Computed values

formula; space group; theory; remark; formation energy referenced to the F-43m phases of TiNbMoCo and TiNbMoCu [meV/atom]
Ti4Nb4Mo4CoCu3; P-43m; optB88-vdW; doubtful: it includes the strain energy of another functional's geometry; 8.730
Ti2Nb2Mo2CoCu; P-4m2; DFT-r2SCAN; doubtful: it includes the strain energy of another functional's geometry; -8.806